Calculated properties

monoclinic Sn2SiC [Cm] | PBE | formation energy per atom: 0.40 eV/atom
trigonal CdPbS2 [P3m1] | r2SCAN | formation energy per atom: -0.59 eV/atom
trigonal Al2Ga4P3As3 [P3m1] | PET-OMat-S+D3(BJ) (machine-learned potential) | formation energy per atom: -0.38 eV/atom
tetragonal AlGa4Ni [I4/mcm] | PBE | formation energy per atom: -0.21 eV/atom
monoclinic Ga2ScBN4 [Pm] | SevenNet-0 (machine-learned potential) | formation energy per atom: -0.69 eV/atom
orthorhombic TiTaSi2 [Cmmm] | PBE | formation energy per atom: -0.38 eV/atom
hexagonal ReMoS2Se2 [P-6m2] | LDA | formation energy per atom: -0.59 eV/atom
Ba3HfTi2O9 [Cmm2] | PBEsol | formation energy per atom: -3.31 eV/atom
cubic Co3Mn4LaO12 [Im-3] | PBE+U | formation energy per atom: -1.96 eV/atom
orthorhombic IrCo3 [Pmm2] | PBEsol | formation energy per atom: 0.02 eV/atom
orthorhombic Mo2WNbS8 [Pmm2] | PBE+D3(BJ) | formation energy per atom: -1.03 eV/atom
orthorhombic HfW2NbSe8 [Pmm2] | rev-vdW-DF2 | formation energy per atom: -0.73 eV/atom
CuIn2 [P-3m1] | PBE | formation energy per atom: 0.10 eV/atom
rhombohedral ordered Hf0.2Ti0.8N [R-3m] | PET-OMAD-S (machine-learned potential) | formation energy per atom: -1.94 eV/atom
cubic Co5Ti3 [Im-3m] | PBEsol | formation energy per atom: -0.28 eV/atom
monoclinic Pb9Si7 [Cm] | r2SCAN | formation energy per atom: 0.38 eV/atom
trigonal InCuAgPd [P3m1] | optB86b-vdW | formation energy per atom: 0.00 eV/atom
rutile MgF2 | PW91 (remark: doubtful: it includes the strain energy of another functional's geometry) | formation energy per atom: -3.56 eV/atom [experiment: formation enthalpy = -1124.2 kJ/mol (sellaite, 298.15 K)]
GdOs2Pd2B4 [P42] | PBE+U | formation energy per atom: -0.34 eV/atom
tetragonal AlGe2TaO6 [P4/mmm] | LAK (remark: doubtful: it includes the strain energy of another functional's geometry) | formation energy per atom: -2.15 eV/atom
rhombohedral AlYN2 [R-3m] | PBEsol (remark: doubtful: it includes the strain energy of another functional's geometry) | formation energy per atom: -1.42 eV/atom
Bi4TeSe3 [R-3m] | LDA | formation energy per atom: -0.13 eV/atom
trigonal NbAlC2 [P3m1] | PBE (remark: doubtful: it includes the strain energy of another functional's geometry) | formation energy per atom: 0.03 eV/atom
monoclinic VMoTa2C4 [C2/m] | r2SCAN | formation energy per atom: -0.48 eV/atom